First-principles data

Cu<sub>2</sub>ZnGe<sub>0.875</sub>Sn<sub>0.125</sub>S<sub>4</sub> (I-42m, No. 121), random solid solution
functional: hybrid DFT (HSE06)
gaps to the conduction edge at other points (zone-boundary point k = (0.5, 0.5, 0)): 1.80 eV

La<sub>0.625</sub>Y<sub>0.375</sub>ScO<sub>3</sub> (Pnma, No. 62), random solid solution
functional: hybrid DFT (HSE06)
gaps to the conduction edge at other points (near k = (0.05, 0.04, 0.25)): 6.03 eV
gaps to the conduction edge at other points (zone-boundary point k = (0.5, 0, 0.5)): 6.39 eV

Zr<sub>0.5</sub>Hf<sub>0.5</sub>O<sub>2</sub> (P2<sub>1</sub>/c, No. 14), random solid solution
functional: hybrid DFT (HSE06)
gaps to the conduction edge at other points (near k = (0.45, 0, 0.14)): 5.37 eV

CuAl0.625Ga0.375Te2 (I-42d), random alloy
functional: hybrid DFT (HSE06)
gaps to the conduction edge at other points (zone-boundary point k = (0.5, 0.5, 0)): 1.90 eV
gaps to the conduction edge at other points (near k = (0.06, 0, 1)): 2.01 eV